Calculated properties

| formula | case | method | N(E) within ~0.2 eV of E_F [states/eV per atom] | Fermi velocity averaged over the Fermi surface [10⁵ m/s] |
|---|---|---|---|---|
| CdI2-type PtSe₂ | +0.8% biaxial strain in the (0001) plane | DFT-r2SCAN | 0.199 | 4.723 |